First-principles data

hexagonal Cu4PtCa [P-6m2]
functional: r2SCAN
resistivity from phonons at 300 K (in the basal plane): 9.400 μΩ cm
resistivity from phonons at 300 K (along c): 7.336 μΩ cm
electron-phonon coupling constant λ: 0.189
electrons' mean free path at 300 K: 18.27 nm

rhombohedral titanium phosphide [R3m]
functional: r2SCAN
remark: doubtful
resistivity from phonons at 300 K (in the basal plane): 30.90 μΩ cm
resistivity from phonons at 300 K (along c): 60.02 μΩ cm
electron-phonon coupling constant λ: 0.131
electrons' mean free path at 300 K: 9.705 nm